DFT results

Q: What does HSE give for bismuth substituting for indium (Bi_In) in bixbyite diindium trioxide (No. 206) (charge +1, spin 1/2, on the In site with 6 O at a mean 2.19 Å, about C2 symmetry, nucleus: In with 6 O at 2.15 to 2.20 Å, 3.89 Å from the atom with the most spin, mean of 2 alike)?
A: The ¹¹⁵In nuclear quadrupole coupling constant is 154 MHz, the asymmetry parameter η is 0.05, the atomic spin population (Voronoi partitioning) is 0.001 electrons, the PAW-sphere s spin population of the atom is 0.001 electrons and the Nd↑ − Nd↓ in the atom's PAW sphere is 0.001 electrons.